First-principles data

DFT (PBEsol) predicts that a (110)-oriented surface of monoclinic GdNbO$_4$ (C2/c) (9.6 Å thick film) has an EA of 2.39 eV.
DFT (PBEsol) predicts that a (010)-oriented surface of orthorhombic NaNiO$_2$ (Pmmn) (6.8 Å thick film) (remark: doubtful) has an EA of 3.75 eV.
HSE06 hybrid DFT gives a (11$\bar{2}$0)-oriented surface of hexagonal CaCuAs (P$\bar{6}$m2) (4.1 Å thick film) an EA of 2.88 eV.
HSE06 hybrid DFT predicts that the (001) surface of InSeO3F (P-1) (13.1 Å film) has an EA of 3.34 eV.
r2SCAN meta-GGA gives a (11$\bar{2}$0)-oriented surface of rhombohedral ordered GaP$_{0.2}$As$_{0.6}$Sb$_{0.2}$ (R3m) (8.1 Å thick film) an EA of 3.94 eV.
HSE06+D3 gives a two-dimensional (2D) nanosheet of trigonal GeGaSbSe (P3m1) (1L) an EA of 3.88 eV.
DFT (PBEsol) gives neutral $\mathrm{Al_{Na}}$ in a sheet of NaAlP$_2$Se$_6$ (40 atoms/cell) an EA of 4.19 eV.
mTASK gives a (100)-oriented surface of tetragonal CaAl$_2$Te$_4$ (I422) (12.0 Å thick film) an EA of 2.71 eV.
HSE06+D3(BJ) gives a sheet of Sn4GeSSe9 (Cm) (2 layers) (remark: doubtful) an EA of 5.26 eV.
r2SCAN meta-GGA predicts that the (001) surface of InGaTe3 (P21/c) (11.0 Å film) has an EA of 4.24 eV.
DFT-LDA predicts that a (0001)-oriented surface of hexagonal CdO (P6$_3$/mmc) (9.5 Å thick film) has an EA of 5.39 eV.
r2SCAN meta-GGA gives the (1 1 0) face of BaSrZnP2 (Cmc21) (film thickness 8.2 Å) an EA of 1.38 eV.
rev-vdW-DF2 predicts that a (11$\bar{2}$0)-oriented surface of rhombohedral ordered ZnS$_{0.25}$Se$_{0.5}$Te$_{0.25}$ (R3m) (4.0 Å thick film) has an EA of 3.48 eV.
DFT (PBEsol) gives a (11$\bar{2}$0)-oriented surface of trigonal CaSn$_2$Te$_3$ (P$\bar{3}$m1) (4.5 Å thick film) an EA of 3.14 eV.
r²SCAN+D3(BJ) predicts that a two-dimensional (2D) nanosheet of monoclinic ordered MoS$_{0.6}$Se$_{1.4}$ (Cm) (1L) (remark: doubtful) has an EA of 4.13 eV.
r2SCAN meta-GGA gives a (110)-oriented surface of tetragonal Mg$_3$BN$_3$ (P4/mmm) (4.4 Å thick film) an EA of 2.91 eV.
MS-PBEl predicts that the (11-20) surface of LuSF (R-3m) (7.8 Å film) has an EA of 2.57 eV.
r2SCAN meta-GGA gives a (100)-oriented surface of tetragonal TlInF$_3$ (I4/mmm) (4.3 Å thick film) an EA of 2.81 eV.
rSCAN gives the (101) surface of BaPbCl4 (P4/mmm) (8.2 Å film) an EA of 3.39 eV.
rSCAN gives a (100)-oriented surface of orthorhombic CdHg$_2$STe$_2$ (Imm2) (11.2 Å thick film) an EA of 4.63 eV.
HSE06 hybrid DFT predicts that a sheet of Pb2GeBr6 (P-31m) (1 layer) has an EA of 3.94 eV.
rVV10 gives a two-dimensional (2D) nanosheet of monoclinic RuSe$_2$ (C2/m) (N = 3 layers) an EA of 4.63 eV.
HISS gives the (10-10) surface of Cs2SnCl6 (P-3m1) (6.2 Å film) an EA of 2.73 eV.
DFT (PBEsol) gives a (11$\bar{2}$0)-oriented surface of rhombohedral CsClF$_6$ (R$\bar{3}$) (15.8 Å thick film) an EA of 4.66 eV.
DFT (PBEsol) gives a (11$\bar{2}$0)-oriented surface of hexagonal BaCdOPo (P6$_3$mc) (11.1 Å thick film) an EA of 2.96 eV.
HSE06 hybrid DFT gives a (100)-oriented surface of orthorhombic ZnInNO (Pca2$_1$) (14.7 Å thick film) an EA of 4.56 eV.
HISS+SOC gives a (110)-oriented surface of orthorhombic Ba$_4$P$_2$O (Cmce) (6.5 Å thick film) an EA of 1.44 eV.
N12 predicts that a (11$\bar{2}$0) slab of KZnP (~8 Å thick, outermost K replaced by Na) has an EA of 2.79 eV.
r2SCAN meta-GGA predicts that the (11-20) surface of RbDyO2 (R-3m) (3.5 Å film) has an EA of 1.34 eV.
r²SCAN+D3(BJ) predicts that a two-dimensional (2D) nanosheet of monoclinic Sr$_2$CaI$_6$ (C2/m) (N = 2 layers) has an EA of 2.67 eV.
r²SCAN+D3(BJ) gives a two-dimensional (2D) nanosheet of monoclinic TeSe$_2$ (C2) (N = 3 layers) an EA of 3.95 eV.
DFT (PBEsol) predicts that the (11-20) surface of MgBeZn2Te4 (P3m1) (6.4 Å film) has an EA of 3.62 eV.